First-principles data

Ti₂CrRh (P4/mmm)
functional: r²SCAN
net magnetic moment μ: 0.22 μ_B/atom

BaMg3Ir (Pm-3m)
functional: r²SCAN
absorption cross section per particle volume (C_abs/V) for a small sphere immersed in water, 400 to 700 nm: 16 μm²/μm³
absorption cross section per particle volume (C_abs/V) for a small sphere immersed in water, 700 to 1350 nm: 14 μm²/μm³